Computed values

According to DFT-LDA, the (11-20) surface of ZnAl3C3 in R3m (8.4 Å film) has a DOS within ~0.2 eV of E_F of 0.381 states/eV per atom.
At the PET-MAD-S 1.6+D3(BJ) (machine-learned potential) level, ordered Hf0.8Ti0.2Se2 in C2/m (remark: without LO-TO splitting) shows a highest-frequency Γ mode without LO–TO splitting of 271 1/cm.
At the DFT (PBE) level, the (110) surface of rock-salt NaBr in Fm-3m (10.5 Å film) shows a calculated minimum vertical band gap of 3.656 eV. In experiments on bulk NaBr (NaCl structure, Fm-3m), the band gap is 7.5 eV (approximate value).
At the SCAN level, Al substituting for Si (5-fold site) in LaIrSi3 in I4mm (16.7% Al) shows a DOS within ~0.4 eV of E_F of 0.297 states/eV per atom.
According to DFT (PBE), a (100) slab of TaMnSi4 in C2/m (15.6 Å thick) has a net spin moment of 0.2 μB per atom.
According to DFT (r2SCAN), CuCrS2 in R3m has a net spin moment of 0.8 μB per atom.
According to DFT-LDA, a neutral vacant Nb site (Va_Nb) in ordered LiTa0.5Nb0.5O3 in R3 (40-atom supercell, elemental reference states) (remark: doubtful: it includes the strain energy of another functional's geometry) has a formation energy of 18.5 eV.
According to DFT (PBEsol), a (010) slab of Al3PAsSb in Cm (6.1 Å thick) has a specific surface energy of 0.8 J/m2.
According to r2SCAN+rVV10, a neutral Cd vacancy in CdZnSiO4 in I212121 (28-atom cell, from the pure elements) (remark: doubtful: it includes the strain energy of another functional's geometry) has a formation energy of 6.3 eV.
According to DFT (PBEsol), ordered Ga0.6Al0.4As0.4Sb0.6 in Cm has a calculated widest gap in the density of states around E_F of 0.254 eV and a calculated energy gap between occupied and unoccupied states of 0.254 eV.
At the HSE06@PBE level, a (11-20) slab of rhombohedral BiAlO3 (10.8 Å thick) shows a calculated bandgap of 3.6 eV.
According to SCAN, ordered Cs0.5K0.5B3H3 in F-43m has an average volume per atom of 14 Å^3/atom.